First-principles data

Within rev-vdW-DF2, AlH2I adsorbed on Al/Cu-terminated η2-CuAl(001) (axes b < c < a) is found to have a shortest interfacial Al–Cu bond, adsorbate Al to surface Cu of 2.58 Å, a shortest bond from adsorbate Al to surface Al of 2.70 Å, a shortest interfacial H–Al bond, adsorbate H to surface Al of 1.72 Å, a longest Al-H bond length in the adsorbate of 1.76 Å and an intramolecular Al–I bond length of the adsorbed species of 2.52 Å.

Within rev-vdW-DF2, Al(N(CH3)2)(dmap) adsorbed on Al/Cu-terminated θ-CuAl2(101) (dmap: 1-dimethylamino-2-propoxide) is found to have a shortest interfacial Al–Cu bond, adsorbate Al to surface Cu of 2.34 Å, a shortest bond from adsorbate Al to surface Al of 2.79 Å, a shortest interfacial O–Al bond, adsorbate O to surface Al of 1.96 Å, a shortest interfacial N–Al bond, adsorbate N to surface Al of 2.12 Å, a largest C-C bond length inside the adsorbate of 1.53 Å and an intramolecular Al–O bond length of the adsorbed species of 1.86 Å.